Calculated properties

According to GGA-PBEsol, CaSnHf2O6 (space group P4/mmm) has a theoretical band gap of 2.79 eV.

According to PET-MAD-S 1.6 (machine-learned potential), Ta2NbSbO10 (space group Amm2) has a volume per atom of 17.0 Å³ per atom.

According to GGA-PBEsol, Al4N3P (space group P3m1) (remark: doubtful: it includes the strain energy of another functional's geometry) has a ΔE_f of -0.70 eV/atom.

According to GGA-PBEsol, α-quartz SiO2 (space group P3121) has an a-axis length of 4.948 angstrom, a unit cell dimension c of 5.441 angstrom, a D_calc of 2.594 g/cm^3, an average nearest-neighbor distance of 1.621 angstrom, a shortest O–neighbor distance in the first coordination shell of 1.621 angstrom and a longest O–neighbour distance in the first coordination sphere of 1.624 angstrom. Experiment gives it a = 4.913, c = 5.405 Å (α-quartz) and a density of 2.6 g/cm³ (α-quartz, single crystal).